First-principles data

At the HISS level, tetragonal Al2TiMo (P4/mmm, tetragonal) (remark: doubtful: differences from other cells or methods may come from unequal k-meshes, smearings or other settings; without LO-TO splitting) shows a highest optical phonon frequency at Γ of 367 1/cm.